Simulation summary

compound	space group	system	functional	remark	result
hexagonal lanthana	-	substitutional lead impurity at the lanthanum site (Pb_La)	r²SCAN	-	net atomic charge of Pb from Bader analysis, defect charge state +1 2.01 e; net atomic charge of Pb from Bader analysis, defect charge state -1 1.29 e
germanium	Fd-3m	1/2[1-10](111) slip, shuffle set, free-hole concentration of 10×10²⁰ cm⁻³	HSE06 on r2SCAN geometries	not checked against measurements; the cell has little or no gap	γus (normal relaxation only) 1577 mJ/m²
gas-phase dissociative ionization e⁻ + SnMe(OMe) → SnMe + OCH3⁺ (rearranged) + 2 e⁻	-	-	B2GP-PLYP-D3(BJ)//ωB97X-D3(BJ)	not checked against measurements	thermochemical threshold at 0 K 10.59 eV
Hf dopant on the Al sublattice at the (21-30)-plane 180° domain wall in wurtzite AlN	-	kinked IDB*, kink spacing 2½ cells, migrating by kink motion, charge state +1, one defect per 123 Å² of wall	r2SCAN+rVV10	-	shortest hafnium bond at the most stable domain-wall position 2.00 angstrom; Bader charge of Hf at its most stable site at the domain wall 2.35 e; shortest bond length of Hf in the energetically favored domain 2.02 angstrom; Bader charge on Hf in the energetically favored domain 2.34 e
aqueous cleavage of the Si-O bond of Si(OH)3-OSiH3 (a cluster model of SiO2) by water (helped by NH4⁺)	-	1 M etchant, 3 more waters treated explicitly, associative channel	ωB97M-V/C-PCM//B3LYP-D4	this method missed its lab check; in ωB97M-V/SMD it lies below a neighboring minimum, so is no barrier from that side	activation free energy ΔG‡ from the isolated reactants to TS1 at 25 °C (H transfer with formation of the Si-O bond) 90.6 kJ mol⁻¹; relative free energy of the second transition structure (H transfer) at 25 °C, with the sum of the isolated reactants set to zero 91.3 kJ mol⁻¹; Gibbs free energy change from the isolated reactants to transition state 3 (silicon–oxygen bond scission) at 25 °C 80.5 kJ mol⁻¹
gallium nitride	-	substitutional chlorine impurity at the nitrogen site (Cl_N), +2 charge state, 1 × 10²⁰ defects per cm³, excluding phonon scattering by free carriers	r2SCAN + T-matrix and Boltzmann transport	this method missed its lab check on dopants that give free carriers	average phonon-defect scattering rate at 1 THz due to the mass difference only 0.0042 ns⁻¹; average phonon-defect scattering rate at 1.5 THz due to the mass difference only 0.022 ns⁻¹; average phonon-defect scattering rate at 2 THz due to the mass difference only 0.069 ns⁻¹; average phonon-defect scattering rate at 3 THz due to the mass difference only 0.39 ns⁻¹; average phonon-defect scattering rate at 4 THz due to the mass difference only 1.7 ns⁻¹; average phonon-defect scattering rate at 6 THz due to the mass difference only 1.9 ns⁻¹
isolated Mg⁰–Au⁰ atom pair	-	for the lowest state found, signed by the polarity of the gold end	scalar-relativistic r2SCAN	-	dipole moment at a separation of 0.25 Å -3.01 D; dipole moment at a separation of 0.3 Å -4.25 D; dipole moment at a separation of 0.35 Å -2.41 D; dipole moment at a separation of 0.4 Å 0.81 D; dipole moment at a separation of 0.45 Å -0.69 D; dipole moment at a separation of 0.5 Å 0.38 D
AlB2-type ScB2	P6/mmm	r2SCAN structure	LAK + Boltzmann transport with a constant mean free path	the same calculation in r2SCAN missed its lab check; a component's sign depends on the scattering that is assumed	ordinary Hall coefficient R0 at 295 K in a weak field parallel to a (negative for electron-like carriers) 0.352 ×10⁻¹⁰ m³/C; ordinary Hall coefficient R0 in the low-field limit (T = 295 K, H ∥ c, negative for electrons) -0.671 ×10⁻¹⁰ m³/C; orientationally averaged weak-field ordinary Hall coefficient at 295 K 0.011 ×10⁻¹⁰ m³/C
an isolated pair of neutral Al and Bi atoms	-	lowest electronic state found, classical scattering by the repulsive part of the potential, by centre-of-mass energy	scalar-relativistic MP2	not checked against measurements	transport cross-section σtr at E = 100 eV 4.24 Å²; transport cross-section σtr at E = 300 eV 2.60 Å²; transport cross-section σtr at E = 1000 eV 1.37 Å²
gas-phase reaction Zr(NMe2)(OMe)3 → ZrH(OMe)3 + MeN=CH2	-	-	ωB97M(2)//PBE0-D3(BJ)	not checked against measurements	reaction enthalpy ΔHr at T = 298 K 186.3 kJ mol⁻¹
bare Ru(0001)	-	surface Ru atom (bonded to 9 Ru, and to Cl of the adsorbate; level with the adsorbate-free surface's top heavy atom; one of 4 alike) beside intact adsorbed NbCl5, coverage 0.99 per nm²	PBEsol ΔSCF on r2SCAN+rVV10 geometries	its lab check passed, but had no case like this	EB(Ru 3d5/2) (EF = 0, calibrated to one experimental line) 279.69 eV; ruthenium 3d5/2 core-electron binding energy shift (ΔCEBE) from the same level in the substrate -0.30 eV
otherwise saturated Cl/Si(001)-(2×1) surface	-	reaction Br* + H* → HBr(g) (recombinative desorption) at the two atoms of one dimer (Si-Br and Si-H), 2.36 nm² supercell	r2SCAN+rVV10	this method missed its lab check on barriers; the saddle may be that of another motion	Ea 2.60 eV; backward activation energy from the adsorbed product complex 0.13 eV; overall kinetic barrier (largest E_later − E_earlier over all pairs of states, counting desorption) 3.11 eV
vacuum-separated Hf0.5Zr0.5O2 (101) slab containing 6 cation planes and constructed from the non-centrosymmetric orthorhombic structure (space group Pca2_1)	-	polarization along the c axis, alternating Hf/Zr layers, OH⁻ added to the positive side and H⁺ to the negative side, 1 of each per 37 Å² surface cell	r2SCAN+rVV10	not checked against measurements	d_1,2 (cation layers numbered from the P+ surface) 1.640 angstrom; d_2,3 (cation layers numbered from the P+ surface) 1.855 angstrom; d_3,4 (cation layers numbered from the P+ surface) 1.799 angstrom; d_4,5 (cation layers numbered from the P+ surface) 1.903 angstrom; d_5,6 (cation layers numbered from the P+ surface) 1.624 angstrom
polar orthorhombic (Pca2_1) HfO2, Mo on 12.5% of cation sites, compensating cation vacancies on 6.25% of cation sites	-	0 GPa, Hf26Mo4O64 quasirandom supercell, single configuration	HSE06 on r2SCAN+rVV10 geometries	not checked against measurements	computed energy gap (counting any defect levels) 3.48 eV
clean NiAl(110) surface	-	reaction Hf(NMe2)4 → C8H23HfN4* + H* (by C-H scission; Hf(NMe2)4 = tetrakis(dimethylamido)hafnium) at a full inhibitor layer of aniline (bound by aniline → C6H6N* + ½ H2; 4.3 per nm²), less one molecule per cell,, 0.92 nm² supercell	optB88-vdW//r2SCAN+rVV10	not checked against measurements; crowded by its periodic images	activation barrier from the adsorbed state 1.52 eV
a 3-atom Au cluster on bare TaC(100)	-	unreacted with the surface	RPBE	the same calculation in r2SCAN+rVV10 missed its lab check	energy of the heaped or upright form less the flat-lying form 0.23 eV